{"compound": "one N atom replacing one O atom in amorphous In-Ga oxide (In:Ga atomic ratio 3:1)", "system": "oxygen position formerly bound to one gallium (1.93 Å) and three indium atoms (2.14, 2.16, 2.27 Å)", "method": "HSE06 (relaxed in HSE06)", "remark": "a learned potential made the glass; not checked against measurements, and a related check on crystals missed; the RPA puts such levels lower in energy; one site in one model", "transition level below conduction band (+1/-1) [eV]": 0.64}
{"compound": "a-HfO2 slab with 6.7 surface OH per nm²", "system": "reaction O-H* + SiMe3Cl → O-SiMe3* + HCl (SiMe3Cl = chlorotrimethylsilane), 1.19 nm² periodic slab, gas held at 10 Pa", "method": "transition-state theory on r²SCAN+rVV10", "remark": "this method missed its lab check on sticking probabilities; a lower path may exist; one patch of a glass that a learned potential made; the adsorbed product is no minimum", "log10 of the net rate per site in s⁻¹, ignoring competing reactions (150 °C)": -1.9, "log10 of the net rate per site in s⁻¹, ignoring competing reactions (250 °C)": -1.6, "log10 of the net rate per site in s⁻¹, ignoring competing reactions (350 °C)": -1.3, "log10 of the net rate per site in s⁻¹, ignoring competing reactions (450 °C)": -1.1}
{"compound": "N2 on unpassivated amorphous InGaZnO4", "system": "adsorbed as the whole molecule, 0.86 per square nanometre", "method": "r²SCAN+rVV10", "remark": "one small patch, and a learned potential made the glass", "net Bader charge on the adsorbate [e]": 0.03, "vacuum level shift on adsorption [eV]": -0.33}
{"compound": "N4 Si3", "space_group": "P63/m, No. 176", "system": "β-Si3N4 structure, equibiaxial tensile strain in the (11-20) plane, out-of-plane lattice relaxed", "method": "HSE06 on r²SCAN geometries", "remark": "not checked against measurements; in r2SCAN an instability sets in before the peak", "ideal biaxial strength (estimated at r2SCAN's peak strain) [GPa]": 54.4}
{"compound": "the gas-phase dissociation ScOCl⁺ → ScO + Cl⁺", "method": "ωB97M-V//ωB97X-D3(BJ)", "remark": "not checked against measurements", "dissociation energy at 0 K [eV]": 8.22}
{"compound": "gas-phase reaction GaMe2(acac) → GaMe2 + acac", "system": "acac: acetylacetonato", "method": "a collision-limit estimate on r²SCAN-D4//PBE0-D3(BJ)", "remark": "not checked against measurements", "log10 of an upper bound on the high-pressure rate constant in s⁻¹ (200 °C)": -28.5, "log10 of an upper bound on the high-pressure rate constant in s⁻¹ (300 °C)": -19.9, "log10 of an upper bound on the high-pressure rate constant in s⁻¹ (400 °C)": -13.9}
{"compound": "a free-standing (101) film of 6 cation layers cut from rutile (P42/mnm) TiO2", "system": "2×1 cell, with 1 NH3 taken up on each face per 50 Å² cell", "method": "LDA on r²SCAN+rVV10 geometries", "remark": "not checked against measurements", "surface energy (mean of both faces, relative to the crystal and free NH3 at 0 K) [J/m2]": 0.81, "energy change from the bare film (per NH3 taken up, negative if favorable) [eV]": -1.718}
{"compound": "hydrogen transfer from adsorbed CH3CH2C to the Si-terminated TiSi(210) surface (b < c < a setting) to form adsorbed CH3CHC", "method": "rev-vdW-DF2", "remark": "not checked against measurements", "reaction energy (each species adsorbed separately) [eV]": 0.25}
{"compound": "oxygen adsorbed on Ru(0001) at a coverage of 0.25 monolayer", "method": "PBEsol", "remark": "the added element's arrangement is assumed", "work function [eV]": 5.30}
{"compound": "α-cristobalite SiO2(101) with 4.9 Q³ silanols/nm²", "system": "N atom (in C7H11HfN; bonded to 2 C and Hf; accepting an H bond from O) of the adsorbed product of the step O-Hf(C5H5)(NMe2)2* + H → O-Hf(C5H5)(NMe2)* + HNMe2 (earlier: HfCp(NMe2)3 binds at O-H and loses NMe2 as HNMe2), adsorbate coverage of 0.61 per nm²", "method": "r²SCAN on r²SCAN+rVV10 geometries", "remark": "the product may have lower forms", "Bader charge of N (ground state) [e]": -1.28, "Bader charge of N (with the core hole, counting its charge) [e]": -1.20, "adsorbate's gain of Bader electrons with the core hole (which overstates the charge transfer)": 0.18}
{"compound": "initially bare bixbyite In2O3(111), after adsorbing 3.4 HF per nm²", "system": "reaction HF(g) → HF(surface, split or whole), 1.78 nm² cell", "method": "HSE06//r²SCAN+rVV10", "remark": "not checked against measurements; a rebuilt layer, which a real surface needn't reach", "mean reaction energy (from zero up to this coverage) [eV]": -1.43, "mean reaction energy (from 1.7 per nm² up to this coverage) [eV]": -1.13}
{"compound": "As1 Ga1", "system": "N substitutional on As, charge-neutral", "method": "PBEsol (partly with r²SCAN force constants) + T-matrix and Boltzmann transport", "remark": "the same calculation in r2SCAN missed its lab check", "lattice thermal conductivity at 300 K (1e17 defects/cm³) [W/(m K)]": 35.9, "lattice thermal conductivity at 300 K (1e18 defects/cm³) [W/(m K)]": 35.8, "lattice thermal conductivity at 300 K (1e19 defects/cm³) [W/(m K)]": 34.6, "lattice thermal conductivity at 300 K (1e20 defects/cm³) [W/(m K)]": 27.5, "lattice thermal conductivity at 300 K (1e21 defects/cm³) [W/(m K)]": 14.7}
{"compound": "Hf adatom on free-standing 1H-WS2 monolayer with a W monovacancy", "system": "relaxed adsorption geometry", "method": "r²SCAN+rVV10", "Bader charge of Hf [e]": 1.97, "Hirshfeld moment of Hf [μB]": 0.00, "net spin moment [μB]": 0, "shortest Hf-S distance [Å]": 2.49, "shortest Hf-W distance [Å]": 3.20}
{"compound": "gas-phase reaction Sb(OtBu)3 + NH3 → Sb(NH2)(OtBu)2 + tBuOH", "method": "PBE0-D3(BJ)", "magnitude of the transition state's imaginary frequency [cm-1]": 894, "N-H distance in the transition state (breaking bond) [Å]": 1.201, "Sb-O distance in the transition state (breaking bond) [Å]": 2.329, "O-H distance in the transition state (forming bond) [Å]": 1.286, "Sb-N distance in the transition state (forming bond) [Å]": 2.145}
{"compound": "Si2N2O", "space_group": "Cmc21", "system": "Fe on Si's site, in its lowest form at each charge", "method": "HSE06", "remark": "the supercell may bias an open shell's anisotropy; not checked against measurements", "transition level above the valence band top at a hydrostatic volume change of -1.5% (0/-1) [eV]": 1.177, "transition level above the valence band top at a hydrostatic volume change of +1.5% (0/-1) [eV]": 1.002, "transition level above the valence band top at -2% biaxial strain in the (001) plane (0/-1) [eV]": 1.267, "transition level above the valence band top at +2% biaxial strain in the (001) plane (0/-1) [eV]": 0.976, "transition level above the valence band top at -1% strain under uniaxial stress along [100] (0/-1) [eV]": 1.137, "transition level above the valence band top at +1% strain under uniaxial stress along [100] (0/-1) [eV]": 1.042}
{"compound": "hydroxyl-covered wurtzite-type ZnO(0001) bearing 5.6 bridge-bonded OH groups per square nanometer", "system": "surface O atom (bonded to H and Zn, and to Ga of the adsorbate; donating an H bond to O; 0.4 Å above the adsorbate-free surface's top heavy atom) beside the adsorbed product of the step O-H* + GaMe3 → O-GaMe2* + CH4, adsorbate coverage of 0.92 per nm²", "method": "r²SCAN ΔSCF on r²SCAN+rVV10 geometries", "remark": "its lab check passed, but had no case like this; the slab has an unscreened polarization field; the slab's own field lowers the top's lines by roughly 0.2 eV against the substrate's; the product may have lower forms", "core-level O 1s binding energy (from the vacuum level of the adsorbate-free surface, calibrated to one measured line) [eV]": 534.46, "core-level O 1s binding-energy shift (relative to the substrate's own line) [eV]": 1.18, "initial-state part of the O 1s shift (relative to the substrate's own line) [eV]": 0.11}
{"compound": "reaction Rh(C2H4)2(Cp)* → Rh(C2H4)2* + (Cp)* on Rh(111) precovered with 12.7 H per nm²", "system": "cell cross-section 1.57 nm^2", "method": "harmonic transition-state theory on rev-vdW-DF2", "remark": "this method missed its lab check on clean surfaces' barriers; DFT didn't follow the whole path; the saddle is mainly another motion than the bond's breaking; may be too fast, as any rise to the separated fragments isn't counted", "log10 of the forward rate constant in s⁻¹ (200 °C)": 8.1, "log10 of the forward rate constant in s⁻¹ (300 °C)": 8.9, "log10 of the forward rate constant in s⁻¹ (400 °C)": 9.4}
{"compound": "aqueous-phase splitting of the Ga(OH)2(H2O)-OZn(OH)(H2O)2 cluster at its Ga-O linkage by HF (model for IGZO, ITO and other In, Ga, Zn or Sn oxides)", "system": "1 M etchant, 3 more waters treated explicitly, bond from the metal to the incoming group forms first", "method": "B3LYP-D4/C-PCM", "remark": "this method missed its lab check; the metal has fewer neighbors than in many solids, so may react far more easily than its film; the metal may hold too few waters; ωB97M-V's barriers on metals are below measured ones; forms with a further bridge, which can be much lower, were left out", "Gibbs energy rise at 25 °C (between the two points that set ωB97M-V's barrier) [kJ/mol]": 32.7}
{"compound": "bare TiSi2 (001) substrate (C54 phase)", "system": "surface Si atom (bonded to 2 Si and 4 Ti, and to 2 Si of the adsorbate; 0.1 Å above the adsorbate-free surface's top heavy atom) beside intact adsorbed Si2H6, adsorbate coverage of 0.64 per nm²", "method": "r²SCAN ΔSCF on r²SCAN+rVV10 geometries", "remark": "its lab check passed, but had no case like this; the thin slab distorts; the surface is metastable, as it has a lower form; partly dissociated, with a bond stretched by over 18%; at best metastable, as a reacted form is lower", "core-level Si 2p3/2 binding energy (from the Fermi level, calibrated to one measured line) [eV]": 99.53, "core-level Si 2p3/2 binding-energy shift (relative to the substrate's own line) [eV]": 0.55, "initial-state part of the Si 2p3/2 shift (relative to the substrate's own line) [eV]": 0.48, "final-state (screening) part of the Si 2p3/2 shift (relative to the substrate's own line) [eV]": 0.07}
{"compound": "Al1 Rh1", "space_group": "Pm-3m, No. 221", "system": "freestanding (110) thin film (t = 0.42 nm), thickness 2 ML, temperature 300 K, current direction [1-10]", "method": "RPBE on rescaled r²SCAN geometries", "remark": "not checked against measurements", "ballistic conductance per width [G₀/nm]": 5.44, "ballistic conductance per cross-sectional area [×10¹⁵ S/m²]": 0.987, "ratio to the bulk's ballistic conductance per area": 2.35, "ratio to the bulk's conductivity (at the same constant relaxation time)": 1.83}
{"compound": "Ga1 P1", "system": "Zn substitutional on Ga, -1 charge state, 1 × 10²⁰ defects per cm³, excluding phonon scattering by free carriers", "method": "r²SCAN + T-matrix and Boltzmann transport", "remark": "this method missed its lab check on dopants that give free carriers; the defect's scattering is probably a little low", "lattice thermal conductivity at 300 K (with only the defect's force-constant change) [W/(m K)]": 89.0}
{"compound": "BCl3 adsorbed on 4H-SiC(0001) with monolayer OH termination of the top Si atoms", "system": "adsorbed as the whole molecule, 1.02 per square nanometre", "method": "ωB97M-V//r²SCAN+rVV10", "remark": "not checked against measurements; an idealized termination", "adsorption energy (negative if bound) [eV]": -0.40}
{"compound": "Al2O3 glass", "system": "one H2 molecule, most stable location in one simulation box, center-to-nearest-atom distance in undisturbed glass: 2.08 Å, shortest contact: H···O 2.00 Å", "method": "r²SCAN on r²SCAN+rVV10 geometries", "remark": "not checked against measurements; a learned potential made the glass", "solution energy (from the free gas, negative if bound) [eV]": 0.29}
{"compound": "La interstitial in a-SiOCN with 11% H", "system": "q = +1 e, Fermi level in mid-gap, arithmetic mean over the global-minimum sites of the cells", "method": "HSE06 on r²SCAN geometries", "remark": "not checked against measurements; the glass is a bond-switching model", "solution energy (against a free La atom) [eV]": -6.17}